Calculated properties

[DD-PBE0 on HSE06 geometries] 3C-SiC in F-43m, Ga on Si's site, 3C polytype, charge 0, spin 1/2, about C3v symmetry, nucleus: Si with 4 C at 1.88 to 1.89 Å, 3.47 Å from the atom with the most spin, mean of 3 alike (remark: the isotropic part lacks core polarization): isotropic part of the ²⁹Si hyperfine tensor = 5.81 MHz, anisotropic ²⁹Si hyperfine constant b (A∥ = a + 2b) = -0.16 MHz
[PBEsol on HSE06 geometries] silicon, Ge_Si–Se_Si complex, charge +1, spin 1/2, about C3v symmetry, nucleus: Si with 4 Si at 2.35 to 2.36 Å, 9.96 Å from the atom with the most spin, mean of 3 alike (remark: probably depends on the cell's size; the isotropic part lacks core polarization): isotropic part of the ²⁹Si hyperfine tensor = -13.7 MHz, anisotropic ²⁹Si hyperfine constant b (A∥ = a + 2b) = -0.35 MHz
[HSE06] zinc-blende Si0.5Ge0.5, Cr_i center, an ordered alloy, charge +1, spin 5/2, about Td symmetry, nucleus: Si with 4 Ge at 2.40 Å, 4.62 Å from the atom with the most spin, mean of 12 alike (remark: the isotropic part lacks core polarization): isotropic part of the ²⁹Si hyperfine tensor = -2.46 MHz, anisotropic ²⁹Si hyperfine constant b (A∥ = a + 2b) = -0.20 MHz